* WNi2 (P6/mmm): MACE-MPA-0 (machine-learned potential) stiffness matrix element C44 65.94 GPa, Voigt-Reuss-Hill Poisson ratio ν<sub>VRH</sub> 0.337, longitudinal acoustic velocity (polycrystalline average) 5.441 km s⁻¹, v<sub>t</sub> (polycrystal) 2.699 km s⁻¹, Debye temperature (elastic) 389.9 K
* cubic AlFeMnW (F-43m, #216): SevenNet-0 (machine-learned potential) longitudinal acoustic velocity (polycrystalline average) 5.570 km s⁻¹, v<sub>t</sub> (polycrystal) 2.373 km s⁻¹, Debye temperature (elastic) 341.8 K
* orthorhombic AuLa<sub>2</sub> (Immm, #71): MACE-MPA-0 (machine-learned potential) highest Γ-point phonon frequency of the simulation cell 80.31 1/cm
* monoclinic Cd<sub>3</sub>MgS<sub>2</sub>Te<sub>2</sub> (Cm, #8): DFT-PBEsol wavenumber of the lowest-lying optical phonon at the Brillouin zone centre (negative if imaginary) 30.55 1/cm
* orthorhombic lanthanum indium oxide: DFT-PBEsol static relative permittivity 26 [experimental value: static permittivity = 39 (perovskite)]
* triclinic Ge<sub>3</sub>C<sub>5</sub> (P1, #1): HISS+SOC (remark: doubtful) calculated E<sub>g</sub> (direct) 2.167 eV
* trigonal Al<sub>2</sub>NP (P3m1, #156), at 4.5 GPa: DFT-r2SCAN wavenumber of the lowest-lying optical phonon at the Brillouin zone centre (negative if imaginary) 67.45 1/cm
* BaCa2OP2Sr (I4mm, #107), +0.5% uniaxial strain along [001]: DFT-r2SCAN wavenumber of the lowest-lying optical phonon at the Brillouin zone centre (negative if imaginary) 81.85 1/cm
* MgHgTe2 (P-4m2): PET-OMAD-S (machine-learned potential) average lattice thermal conductivity at 300 K 0.785 W m⁻¹ K⁻¹, κ<sub>lat</sub> ⊥ c at 300 K 0.885 W m⁻¹ K⁻¹, c-axis component of the lattice thermal conductivity tensor at 300 K 0.585 W m⁻¹ K⁻¹, lattice thermal conductivity (κ<sub>xx</sub> + κ<sub>yy</sub> + κ<sub>zz</sub>)/3 at 300 K with one isotope per element 0.790 W m⁻¹ K⁻¹
* cubic AlIn<sub>7</sub>As<sub>8</sub> (F-43m, #216): DFT-r2SCAN (remark: without LO-TO splitting) highest-frequency Γ mode without LO–TO splitting 315 1/cm
* orthorhombic TiCsKRbOF<sub>5</sub> (Imm2, #44): SCAN calculated electronic band gap 4.8 eV
* hexagonal Al<sub>2</sub>Ni<sub>3</sub>Ca (P6/mmm, #191), at 2 GPa: DFT-PBEsol (remark: without LO-TO splitting) highest-frequency Γ mode without LO–TO splitting 406 1/cm
* rhombohedral AuScSe<sub>2</sub> (R-3m, #166): DFT-PBEsol cell volume per atom 25 Å3/atom
* tetragonal CrYSi (P4/nmm, #129): DFT (LDA) (remark: not the ground state; doubtful: it includes the strain energy of another functional's geometry) E<sub>form</sub> -0.4 eV/atom
* hexagonal Pd<sub>5</sub>Mn (P-62m, #189): SevenNet-0 (machine-learned potential) (remark: not the ground state) bulk modulus B<sub>0</sub> 143 GPa
* orthorhombic Ru<sub>3</sub>Ir (Cmmm, #65): DFT-HSE06 calculated electronic band gap 0.0 eV